a shorted capacitor of wurtzite AlN (0001) between Pt(111) electrodes, 8 cation planes thick, fcc Pt strained to fit the film, abrupt single-domain model, with 1/3 N removed and 1/3 O added for each outermost cation at its top interface, polarized away from the top interface, at the interface that the polarization points toward; r2SCAN+rVV10 (remark: not checked against measurements; an electrode reconstructed); number of contacts from film Al to electrode Pt, normalized by interface area: 28.0 per nm²; minimum Al(film)–Pt(electrode) interatomic distance d_min: 2.48 Å; avg. contact length, film Al to electrode Pt: 2.74 Å